First-principles data

At the r²SCAN level, a complex of a Ge monovacancy and Ge-site P in hexagonal GeO2 (charge -3, atom: O with 1 P at 1.47 Å, 1.5 Å from the defect) shows a ground-state Bader charge of O of -1.48 e and an O Bader charge variation ΔQ with respect to the perfect lattice of -0.22 e.
According to PBEsol on HSE06 geometries, Ti-site Ag in antiferrodistortive SrTiO3 (charge -1, spin 1, about C1 symmetry, nucleus: Ti with 6 O at 1.88 to 2.04 Å, 3.94 Å from the atom with the most spin) (remark: some of the distortion may be the host's own) has a net spin within the atom's Voronoi cell of 0.022 electrons.
According to r²SCAN, Mg on Si's site next to interstitial C in 4H-SiC (space group P63mc) (4H polytype, charge -1, Cs symmetry, local vibrational mode: the only one, mainly a stretch of C-C) has a harmonic frequency of 1832 1/cm, a vibrational frequency in the harmonic approximation with the defect's C labelled as ¹³C rather than ¹²C of 1797 1/cm and a wavenumber ν̃ in the harmonic approximation (C-13 replacing one C-12 atom 1.28 Å away from the defect's C) of 1797 1/cm.
At the HISS level, interstitial H near the interface of amorphous HfO2 on monolayer WS2 (6.0 Å into the amorphous HfO2 from interface 1, bonded to 1 O at charge +1, bonded to 2 Hf at charge -1) (remark: one site in one model; one charge is only metastable; not converged with the cell's size; its depth differs with its charge; the same calculation in HSE06 missed its lab check) shows an Et − EV (+1/0, ML WS2) of 4.95 eV and an Et − EV (+1/-1, ML WS2) of 2.99 eV.
According to ωB97M-V//r2SCAN+rVV10, the etch reaction HfF4(s) + 2 N2H4(g) → HfF4(N2H4)2(g) of bulk HfF4 (space group C2/c) (remark: only r2SCAN+rVV10 has a lab check's verdict) has a net reaction energy per atom removed of 0.46 eV.
At the ωB97M-V/SMD//B3LYP-D4 level, the second intermediate in the aqueous cleavage of the Si-Si bond of Si(OH)F-Si on an edge of a ten-atom cage cut from silicon and capped with H, as on a (100) face (a cluster model of silicon) by acid hydrolysis with H3O⁺ (3 further explicit waters, etchant at 1 mol/L, associative path; at this point: adduct) shows a Wiberg bond order between the central Si and the leaving Si of 0.77, an IAO-derived charge of the silicon center of 1.27 e and a leaving-silicon IAO charge of -0.13 e.
According to transition-state theory with Eckart tunneling on PW6B95-D3(BJ)//ωB97X-D3(BJ), the gas-phase silylation Hf(N(CH3)2)3Cp + Si2H6 → Hf(N(CH3)2)2(SiH3)Cp + SiH3N(CH3)2 (remark: not checked against measurements) has a log₁₀ of the rate coefficient in cm³ molecule⁻¹ s⁻¹ at 100 °C in the high-pressure limit of -26.0, a log₁₀ of the rate coefficient in cm³ molecule⁻¹ s⁻¹ at 200 °C in the high-pressure limit of -24.2, a log₁₀ of the rate coefficient in cm³ molecule⁻¹ s⁻¹ at 300 °C in the high-pressure limit of -22.9 and a log₁₀ of the rate coefficient in cm³ molecule⁻¹ s⁻¹ at 400 °C in the high-pressure limit of -22.0.
At the HSE06 level, H_i near the o-HfO2(100)/a-SiO2 interface (site in a-SiO2 at 1.5 Å from interface no. 2, bound to 1 O in the +1 state and to 1 Hf plus 1 Si in the -1 state) (remark: one site in one model; a metastable level; the H stays a proton, with its electrons on the stack's own atoms; its depth differs with its charge; this method missed its lab check; includes rebonding) shows a vertical charge transition level (0 → -1, at the charge-0 geometry) above the valence band edge of orthorhombic HfO2 of 6.05 eV, a Franck-Condon shift in the final state of the 0 → -1 charge transition of 3.34 eV and a mass-weighted displacement ΔQ between charge states 0 and -1 of 12.6 amu^½ Å.